Simulation summary

formula; space group; system; functional; remark; result; experimental value
Cu16ScAl15Se24S8; P1; -; B3LYP; -; "calculated Eg (with SOC) 2.67 eV; theoretical density 4.24 g/cm³; ΔE vs. competing phases 11 meV per atom"; -
As7Ga8P; F-43m; vacant P site; a hydrogen-like model (on r2SCAN's band mass); a hydrogen-like estimate; "DD-RSH-CAM donor ionization energy 0.01 eV; min(ET − EV, EC − ET) for the deepest defect level in DD-RSH-CAM 0.01 eV"; -
RbK2GdV2O8; P-3m1; -; r2SCAN+U; -; incompressibility 49 GPa; -
GaNb3 (120); P4_2/n; -; r²SCAN; -; electron work function 4.25 eV; -
D03 triiron aluminide; -; -; r²SCAN; -; net spin moment 1.85 μ_B/atom; saturation moment per atom 1.3 μB
In2NSr4 (001); I4_1/amd; -; r²SCAN; -; surface energy γ 0.65 J/m²; -
Nb3S3Se; P2_1/m; -; r²SCAN; -; "theoretical density 5.40 g/cm³; ΔE vs. competing phases -3 meV per atom; atomization energy per atom 5.62 eV per atom; density of states at the Fermi energy 0.43 per eV per atom"; -
O27SnZn26; F-43m; -; HSE06; -; calculated energy band gap 1.11 eV; -
Sr3Mg8Cr(PO4)8; P-1; (110) surface; r²SCAN; -; surface energy γ 0.72 J/m²; -
AlFeHf; Amm2; -; r²SCAN; the magnetic order is undecided; "maximum atomic magnetic moment μ_max 2.41 μ_B; μ_0M_s 0.00 T; absolute value of the spin polarization at EF 0.00 %; energetic preference for ferromagnetism over the lowest-lying alternative ordering -8 meV per magnetic atom"; -
Li8Cd; I4/mmm; (001) surface; r²SCAN; -; surface energy γ 0.53 J/m²; -
Cs2Mo3O10; C2/c; -; HSE06; -; calculated energy band gap 5.08 eV; -
Cr4GaTe8; F-43m; -; HSE06; -; calculated energy band gap 0.00 eV; -
BeMgO2 (210); Pna2_1; -; r²SCAN; -; surface energy γ 1.40 J/m²; -
MgN2Zr; I4_1/amd; -; LDA; -; net spin moment 0.00 μ_B/atom; -
ScReAl; Imma; -; r²SCAN; -; "rigidity modulus 78 GPa; E 201 GPa"; -
ScHf5N4; C2/m; (401) surface; LDA; -; electron work function 3.74 eV; -
BaSi2O2N2; Pbcn; -; HSE06; -; calculated energy band gap 4.44 eV; BaSi2O2N2 (phase not stated): band gap 6.6 eV
La3Pd4Zn4; Immm; -; GGA-PBEsol; -; V/N 19.8 Å3/atom; -
Ga2GeO5; Cmcm; -; HSE06; -; V/N 10.7 Å3/atom; -
CsCl-type YZn (110); -; -; RPBE; on (110), O next to Y, H to Y and Zn; RPBE energy of H2O fragments coadsorbed on neighboring sites -1.89 eV; -
tetradymite Bi14S8Te13; -; -; HSE06+D3; -; net spin moment 0.00 μ_B/atom; -
kesterite copper zinc silicon sulfide (112); I-4; -; r²SCAN; -; surface energy γ 0.65 J/m²; -
As6Ca5Sn2; Pbam; interstitial H atom; r2SCAN+rVV10, against HSE06's band edges; -; "distance of the deepest charge transition level from the closer band edge 0.07 eV; donor CTL below the CB minimum 0.07 eV; acceptor transition level relative to the valence band maximum 0.73 eV; formation energy of H_i⁺ at the VBM 0.76 eV"; -